Calculated properties

When BaCoSi (P4/nmm) is calculated with MACE-MPA-0 (machine-learned potential), the C44 is 9.68 GPa and the Poisson's ratio (Hill) is 0.254.

When the (11-20) surface of Sc3Sb2S (P-3m1) (5.9 Å film) is calculated with HSE06 (remark: doubtful: it includes the strain energy of another functional's geometry), the surface energy is 1.0 J/m².

When IrPd2Zn5 (I4/mmm) is calculated with optB88-vdW, the electronic density of states near the Fermi level (within about 0.4 eV) is 0.291 states/eV per atom.

When the (100) surface of Y4CS3 (I4/mmm) (5.4 Å film) is calculated with HSE06, the computed E_gap is 0.0 eV.

When S substituting for Te (site 1 of 3) in ordered Hg0.25Zn0.75Te (Pmn2_1) (site fraction 1/16) is calculated with PBEsol, the ΔE_sub is -0.4 eV.

We ran HSE06 on a neutral Te vacancy defect (site 1 of 7) in ordered Cd0.125Zn0.875Se0.125Te0.875 (Pm) (32-atom supercell, referenced to the pure elements) (remark: doubtful: it includes the strain energy of another functional's geometry) and found that its formation energy is 3.6 eV.

We ran r2SCAN+rVV10+SOC on Sc substituting for Ca (12-fold site) in AsCa2H (Cmcm) (site fraction 1/16) (remark: doubtful: it includes the strain energy of another functional's geometry) and found that its ΔE_sub is 0.6 eV.

When a (010)-oriented Ca5MnP4 surface (Cm) (slab thickness = 6.1 Å) is calculated with r2SCAN (remark: not the ground state), the mean NN distance is 2.633 Å, the separation of the film's two opposite outermost atomic planes is 4.514 Å and the shortest interatomic contact is 2.293 Å.